Computed values

Crystal & Symmetry & Theory & Remark & ΔHf [eV per atom] \\
\hline
monoclinic FeS2I & C2/m, No. 12 & DFT-PBEsol & doubtful & -0.28 \\
monoclinic SrHOCl & C2/m, No. 12 & optB88-vdW & - & -2.46 \\
tetragonal Ba3GeO4 & P4/mmm, No. 123 & DFT-r2SCAN & - & -2.19 \\
cubic Fr2AgCl6 & Fm-3m, No. 225 & mBEEF & doubtful: it includes the strain energy of another functional's geometry & -1.15 \\
C2H6Zn & P21/c & HSE06+D3(BJ) & doubtful: it includes the strain energy of another functional's geometry & -0.05 \\
SrCaAu2Ga2 & P-3m1 & DFT-PBEsol & - & -0.67 \\
trigonal Tl6OSe2 & P-3m1, No. 164 & MACE-MPA-0 (machine-learned potential) & - & -0.44 \\
tetragonal CrIr & P4/mmm, No. 123 & SCAN & doubtful: it includes the strain energy of another functional's geometry & -0.27 \\
tetragonal Zn4GeTeSe4 & I4/m, No. 87 & N12 & - & -0.26 \\
tetragonal Pd2NiPtGe2 & P-4m2, No. 115 & DFT-r2SCAN & - & -0.47 \\
AgPd5AlGa & I4mm & DFT-r2SCAN & - & -0.54 \\
hexagonal Mn2Co3Ge & P6_3/mmc, No. 194 & DFT-HSE06 & doubtful: it includes the strain energy of another functional's geometry & -0.17 \\